Computed values

Cu (space group Fm-3m), under a constant hydrostatic tension of 2 GPa, in tension along [100], other stresses relaxed, stress and strain counted from the hydrostatic state | r²SCAN | transverse strain ε_[010] under an applied tensile strain of 1%: -0.4 % | transverse strain ε_[010] under an applied tensile strain of 2.5%: -1.0 % | transverse strain ε_[010] under an applied tensile strain of 5%: -1.8 % | transverse strain ε_[010] under an applied tensile strain of 7.5%: -2.6 % | transverse strain ε_[010] under an applied tensile strain of 10%: -3.2 %
carbon (space group Fd-3m, no. 227), [111] tensile deformation with full transverse and shear relaxation | r²SCAN | transverse strain ε_[1-10] under an applied tensile strain of 13.8%: -0.5 % | transverse strain ε_[1-10] under an applied tensile strain of 15%: -0.7 %
elemental silicon (space group Fd-3m, no. 227), ordered substitutional alloy with Sb occupying 1/16 of the Si sites, neutral Si15Sb supercell, space group F-43m, uniaxial tension along [111], all other stress components relaxed | r²SCAN | strain perpendicular to both the pulling direction and [1-10] at 15% axial extension: -2.0 % | strain perpendicular to both the pulling direction and [1-10] at 16.2% axial extension: -2.0 % | strain perpendicular to both the pulling direction and [1-10] at 17.5% axial extension: -2.0 % | strain perpendicular to both the pulling direction and [1-10] at 20% axial extension: -2.0 %
boron monoarsenide (space group F-43m, no. 216), [100] tensile deformation with full transverse and shear relaxation | r²SCAN | strain perpendicular to both the pulling direction and [010] at 30% axial extension: -1.0 % | strain perpendicular to both the pulling direction and [010] at 32.5% axial extension: -1.0 % | strain perpendicular to both the pulling direction and [010] at 35% axial extension: -1.0 % | strain perpendicular to both the pulling direction and [010] at 37.5% axial extension: -1.4 %
molybdenum (space group Im-3m, no. 229), [221] tensile deformation with full transverse and shear relaxation | r²SCAN | transverse strain ε_[1-10] under an applied tensile strain of 15%: -4.1 % | transverse strain ε_[1-10] under an applied tensile strain of 17.5%: -4.4 % | transverse strain ε_[1-10] under an applied tensile strain of 20%: -4.6 %
AlN (space group P63mc), ordered alloy with C on 1 of 8 Al sites, wurtzite structure, neutral Al7CN8 cell of symmetry P3m1, in tension along [0001], other stresses relaxed | r²SCAN (remark: run without spin, though a magnetic state lies lower at the highest stress; past the peak, where the crystal may have given way) | strain perpendicular to both the pulling direction and [2-1-10] at 8.8% axial extension: -1.6 %
tantalum(IV) carbide (space group Fm-3m, no. 225), [100] tensile deformation with full transverse and shear relaxation | r²SCAN (remark: past the first instability in r2SCAN) | transverse strain ε_[010] under an applied tensile strain of 7.5%: -1.0 % | transverse strain ε_[010] under an applied tensile strain of 10%: -1.3 % | transverse strain ε_[010] under an applied tensile strain of 12.5%: -1.6 % | transverse strain ε_[010] under an applied tensile strain of 15%: -1.9 % | transverse strain ε_[010] under an applied tensile strain of 17.5%: -2.2 % | transverse strain ε_[010] under an applied tensile strain of 20%: -2.4 %
GaN (space group P63mc), wurtzite structure, in compression along [10-10], other stresses relaxed | r²SCAN | transverse strain perpendicular to the loading direction and to [-12-10] at 12% compressive strain: 1.0 % | transverse strain perpendicular to the loading direction and to [-12-10] at 14% compressive strain: 0.9 % | transverse strain perpendicular to the loading direction and to [-12-10] at 16% compressive strain: 0.6 % | transverse strain perpendicular to the loading direction and to [-12-10] at 17% compressive strain: 0.4 %
tungsten silicide (space group I4/mmm, no. 139), C11b-type structure, tensile axis [110], uniaxial stress state | r²SCAN (remark: past the first instability in r2SCAN) | strain perpendicular to both the pulling direction and [001] at 12.5% axial extension: -1.2 % | strain perpendicular to both the pulling direction and [001] at 15% axial extension: -1.5 % | strain perpendicular to both the pulling direction and [001] at 17.5% axial extension: -1.6 % | strain perpendicular to both the pulling direction and [001] at 20% axial extension: -2.0 % | strain perpendicular to both the pulling direction and [001] at 22.5% axial extension: -2.1 % | strain perpendicular to both the pulling direction and [001] at 25% axial extension: -2.3 %
magnesium monoxide (space group Fm-3m, no. 225), [111] tensile deformation with full transverse and shear relaxation | r²SCAN (remark: past the first instability in r2SCAN) | transverse strain ε_[1-10] under an applied tensile strain of 47.5%: 3.8 % | transverse strain ε_[1-10] under an applied tensile strain of 50%: 4.2 %
gallium monoarsenide (space group F-43m, no. 216), ordered substitutional alloy with Ge occupying 1/8 of the Ga sites, neutral Ga7GeAs8 supercell, space group F-43m, uniaxial tension along [111], all other stress components relaxed | r²SCAN | transverse strain ε_[1-10] under an applied tensile strain of 1%: -0.3 % | transverse strain ε_[1-10] under an applied tensile strain of 2.5%: -0.6 % | transverse strain ε_[1-10] under an applied tensile strain of 5%: -1.1 % | transverse strain ε_[1-10] under an applied tensile strain of 7.5%: -1.5 % | transverse strain ε_[1-10] under an applied tensile strain of 10%: -1.8 % | transverse strain ε_[1-10] under an applied tensile strain of 12.5%: -2.0 %
moly disilicide (space group I4/mmm, no. 139), C11b-type, stress-relaxed [100] tensile test, constant hydrostatic P = 8 GPa, stress and strain referenced to the unstretched crystal at P | r²SCAN (remark: past the first instability in r2SCAN) | transverse strain ε_[010] under an applied tensile strain of 15%: -3.8 % | transverse strain ε_[010] under an applied tensile strain of 16%: -4.1 % | transverse strain ε_[010] under an applied tensile strain of 17.5%: -5.3 % | transverse strain ε_[010] under an applied tensile strain of 20%: -8.4 %
platinum dialuminide (space group Fm-3m, no. 225), cubic fluorite phase, [111] tensile loading, zero lateral and shear stresses | r²SCAN (remark: past the first instability in r2SCAN) | transverse strain ε_[1-10] under an applied tensile strain of 17.5%: -5.9 % | transverse strain ε_[1-10] under an applied tensile strain of 20%: -6.7 % | transverse strain ε_[1-10] under an applied tensile strain of 22.5%: -7.3 % | transverse strain ε_[1-10] under an applied tensile strain of 25%: -7.8 % | transverse strain ε_[1-10] under an applied tensile strain of 27.5%: -8.2 % | transverse strain ε_[1-10] under an applied tensile strain of 30%: -8.5 %
Rh (space group Fm-3m), under a constant hydrostatic pressure of 4 GPa, in tension along [100], other stresses relaxed, stress and strain counted from the hydrostatic state | r²SCAN (remark: run without spin, though a magnetic state lies lower at the highest stress; past the first instability in r2SCAN) | strain perpendicular to both the pulling direction and [010] at 27.5% axial extension: -6.0 % | strain perpendicular to both the pulling direction and [010] at 30% axial extension: -6.4 % | strain perpendicular to both the pulling direction and [010] at 32.5% axial extension: -6.7 % | strain perpendicular to both the pulling direction and [010] at 35% axial extension: -7.0 % | strain perpendicular to both the pulling direction and [010] at 37.5% axial extension: -7.2 %
CoSi2 (space group Fm-3m), fluorite-type structure, in compression along [111], other stresses relaxed | r²SCAN | ε_trans along [1-10] at ε_axial = −0.8%: 0.2 % | ε_trans along [1-10] at ε_axial = −2%: 0.6 % | ε_trans along [1-10] at ε_axial = −4%: 1.1 % | ε_trans along [1-10] at ε_axial = −6%: 1.7 %
indium monophosphide (space group F-43m, no. 216), [100] tensile deformation with full transverse and shear relaxation | r²SCAN | strain perpendicular to both the pulling direction and [010] at 1% axial extension: -0.4 % | strain perpendicular to both the pulling direction and [010] at 2.5% axial extension: -0.9 % | strain perpendicular to both the pulling direction and [010] at 5% axial extension: -1.7 % | strain perpendicular to both the pulling direction and [010] at 7.5% axial extension: -2.4 % | strain perpendicular to both the pulling direction and [010] at 10% axial extension: -3.1 % | strain perpendicular to both the pulling direction and [010] at 12.5% axial extension: -3.7 %
RuSi (space group Pm-3m), in tension along [110], other stresses relaxed | r²SCAN (remark: past the first instability in r2SCAN) | strain perpendicular to both the pulling direction and [001] at 22.5% axial extension: -6.5 % | strain perpendicular to both the pulling direction and [001] at 25% axial extension: -6.9 % | strain perpendicular to both the pulling direction and [001] at 27.5% axial extension: -7.2 % | strain perpendicular to both the pulling direction and [001] at 30% axial extension: -7.5 %
ruthenium monoaluminide (space group Pm-3m, no. 221), [110] compression with full transverse and shear relaxation | r²SCAN (remark: run without spin, though a magnetic state lies lower at the highest stress) | ε_trans along [001] at ε_axial = −0.8%: 0.3 % | ε_trans along [001] at ε_axial = −2%: 0.8 % | ε_trans along [001] at ε_axial = −4%: 1.8 % | ε_trans along [001] at ε_axial = −6%: 2.8 % | ε_trans along [001] at ε_axial = −8%: 4.0 % | ε_trans along [001] at ε_axial = −10%: 5.4 %
TiN (space group Fm-3m), in tension along [210], other stresses relaxed | r²SCAN | strain perpendicular to both the pulling direction and [001] at 1% axial extension: -0.3 % | strain perpendicular to both the pulling direction and [001] at 2.5% axial extension: -0.6 % | strain perpendicular to both the pulling direction and [001] at 5% axial extension: -1.2 % | strain perpendicular to both the pulling direction and [001] at 7.5% axial extension: -1.7 % | strain perpendicular to both the pulling direction and [001] at 10% axial extension: -2.2 %
nickel monoaluminide (space group Pm-3m, no. 221), [110] compression with full transverse and shear relaxation | r²SCAN | transverse strain perpendicular to the loading direction and to [001] at 0.8% compressive strain: -0.1 % | transverse strain perpendicular to the loading direction and to [001] at 2% compressive strain: -0.4 % | transverse strain perpendicular to the loading direction and to [001] at 4% compressive strain: -0.9 % | transverse strain perpendicular to the loading direction and to [001] at 6% compressive strain: -1.4 % | transverse strain perpendicular to the loading direction and to [001] at 8% compressive strain: -2.0 % | transverse strain perpendicular to the loading direction and to [001] at 10% compressive strain: -2.4 %
aluminium (space group Fm-3m, no. 225), [100] tensile test at a constant confining pressure of 8 GPa, other stresses relaxed, stress and strain measured from the hydrostatically compressed state | r²SCAN | transverse strain ε_[010] under an applied tensile strain of 1%: -0.3 % | transverse strain ε_[010] under an applied tensile strain of 2.5%: -0.7 % | transverse strain ε_[010] under an applied tensile strain of 5%: -1.4 % | transverse strain ε_[010] under an applied tensile strain of 7.5%: -1.9 % | transverse strain ε_[010] under an applied tensile strain of 10%: -2.4 % | transverse strain ε_[010] under an applied tensile strain of 12.5%: -2.8 %
tantalum(III) nitride (space group P-6m2, no. 187), structure type WC, tensile axis ∥ [0001], other σ_ij = 0 | r²SCAN (remark: past the first instability in r2SCAN) | strain perpendicular to both the pulling direction and [2-1-10] at 17.5% axial extension: -1.7 % | strain perpendicular to both the pulling direction and [2-1-10] at 20% axial extension: -1.8 % | strain perpendicular to both the pulling direction and [2-1-10] at 22.5% axial extension: -1.8 % | strain perpendicular to both the pulling direction and [2-1-10] at 25% axial extension: -1.8 % | strain perpendicular to both the pulling direction and [2-1-10] at 27.5% axial extension: -1.8 % | strain perpendicular to both the pulling direction and [2-1-10] at 30% axial extension: -1.8 %
elemental ruthenium (space group P63/mmc, no. 194), [10-11] tensile deformation with full transverse and shear relaxation | r²SCAN | strain perpendicular to both the pulling direction and [-12-10] at 10.6% axial extension: -3.6 % | strain perpendicular to both the pulling direction and [-12-10] at 11.2% axial extension: -4.3 % | strain perpendicular to both the pulling direction and [-12-10] at 12.5% axial extension: -13.3 %
LiNbO3 (space group R3c), LiNbO3-type structure, in compression along [10-10], other stresses relaxed | r²SCAN (remark: past the first instability in r2SCAN) | transverse strain perpendicular to the loading direction and to [-12-10] at 18% compressive strain: 6.2 % | transverse strain perpendicular to the loading direction and to [-12-10] at 20% compressive strain: 7.0 % | transverse strain perpendicular to the loading direction and to [-12-10] at 21% compressive strain: 7.5 % | transverse strain perpendicular to the loading direction and to [-12-10] at 22% compressive strain: 8.1 %
carborundum (space group P63mc, no. 186), 4H, compression ∥ [2-1-10], uniaxial stress condition | r²SCAN | transverse strain perpendicular to the loading direction and to [0001] at 0.8% compressive strain: 0.2 % | transverse strain perpendicular to the loading direction and to [0001] at 2% compressive strain: 0.4 % | transverse strain perpendicular to the loading direction and to [0001] at 4% compressive strain: 0.8 % | transverse strain perpendicular to the loading direction and to [0001] at 6% compressive strain: 1.2 % | transverse strain perpendicular to the loading direction and to [0001] at 8% compressive strain: 1.6 % | transverse strain perpendicular to the loading direction and to [0001] at 10% compressive strain: 1.8 %
NiSi (space group Pnma), MnP-type structure, axes b < a < c, in compression along [010], other stresses relaxed | r²SCAN | transverse strain perpendicular to the loading direction and to [100] at 6% compressive strain: 2.7 %
elemental tantalum (space group Im-3m, no. 229), [111] tensile deformation with full transverse and shear relaxation | r²SCAN | strain perpendicular to both the pulling direction and [1-10] at 1% axial extension: -0.3 % | strain perpendicular to both the pulling direction and [1-10] at 2.5% axial extension: -0.8 % | strain perpendicular to both the pulling direction and [1-10] at 5% axial extension: -1.6 % | strain perpendicular to both the pulling direction and [1-10] at 7.5% axial extension: -2.4 % | strain perpendicular to both the pulling direction and [1-10] at 8.8% axial extension: -2.9 %
gallium monophosphide (space group F-43m, no. 216), [100] tensile deformation with full transverse and shear relaxation | r²SCAN | strain perpendicular to both the pulling direction and [010] at 30% axial extension: -4.4 % | strain perpendicular to both the pulling direction and [010] at 32.5% axial extension: -4.8 % | strain perpendicular to both the pulling direction and [010] at 35% axial extension: -5.2 % | strain perpendicular to both the pulling direction and [010] at 37.5% axial extension: -5.9 %
metallic silver (space group Fm-3m, no. 225), [110] tensile deformation with full transverse and shear relaxation | r²SCAN | strain perpendicular to both the pulling direction and [001] at 8.8% axial extension: 1.1 % | strain perpendicular to both the pulling direction and [001] at 10% axial extension: 1.4 %
InAs (space group F-43m), in tension along [110], other stresses relaxed | r²SCAN | transverse strain ε_[001] under an applied tensile strain of 15%: -9.3 % | transverse strain ε_[001] under an applied tensile strain of 17.5%: -11.2 % | transverse strain ε_[001] under an applied tensile strain of 20%: -13.2 % | transverse strain ε_[001] under an applied tensile strain of 22.5%: -15.5 % | transverse strain ε_[001] under an applied tensile strain of 25%: -18.3 % | transverse strain ε_[001] under an applied tensile strain of 27.5%: -22.2 %
Ir (space group Fm-3m), in compression along [111], other stresses relaxed | r²SCAN | transverse strain perpendicular to the loading direction and to [1-10] at 0.8% compressive strain: 0.2 % | transverse strain perpendicular to the loading direction and to [1-10] at 2% compressive strain: 0.4 % | transverse strain perpendicular to the loading direction and to [1-10] at 4% compressive strain: 1.0 % | transverse strain perpendicular to the loading direction and to [1-10] at 6% compressive strain: 1.6 % | transverse strain perpendicular to the loading direction and to [1-10] at 8% compressive strain: 2.3 %
gallium sesquioxide (space group C2/m, no. 12), β-Ga2O3 structure, b < c < a, β = 104°, uniaxial tensile stress along [001] | r²SCAN | transverse strain ε_[010] under an applied tensile strain of 1%: 0.0 % | transverse strain ε_[010] under an applied tensile strain of 2.5%: 0.0 % | transverse strain ε_[010] under an applied tensile strain of 5%: 0.0 % | transverse strain ε_[010] under an applied tensile strain of 6.2%: 0.0 % | transverse strain ε_[010] under an applied tensile strain of 7.5%: -0.1 % | transverse strain ε_[010] under an applied tensile strain of 7.8%: -0.2 %